Simulation summary

With PBEsol + dilute-defect thermodynamics, we obtain for Al vacancy in Al3Ni [Pnma] (site of multiplicity 8 and symmetry 1) (remark: the same calculation in r2SCAN missed its lab check on diffusion in compounds) an effective defect formation energy E$_f$,eff from the local Arrhenius slope of concentration at 300 °C, stoichiometric compound of 1.60 eV, an E$_f$^eff (300 °C, 0.2 at.% excess Al) of 1.95 eV and an E$_f$^eff (300 °C, 0.2 at.% excess Ni) of 1.34 eV. Calculations on Si$_{Ti}$ in Ti$_5$Si$_3$ [#193] (4-fold site with point symmetry 3.2) with PBEsol + dilute-defect thermodynamics (remark: not checked against measurements) yield an effective defect formation energy E$_f$,eff from the local Arrhenius slope of concentration at 300 °C, stoichiometric compound of 3.34 eV, an E$_f$^eff (300 °C, 0.2 at.% excess Si) of 1.03 eV and an E$_f$^eff (300 °C, 0.2 at.% excess Ti) of 4.79 eV. Calculations on V$_{Ti}$ in TiSi$_2$ [#63] with RPBE + dilute-defect thermodynamics (remark: the same calculation in r2SCAN missed its lab check on diffusion in compounds) yield an effective defect formation energy E$_f$,eff from the local Arrhenius slope of concentration at 300 °C, stoichiometric compound of 0.81 eV, an E$_f$^eff (300 °C, 0.2 at.% excess Si) of 0.00 eV and an E$_f$^eff (300 °C, 0.2 at.% excess Ti) of 2.33 eV.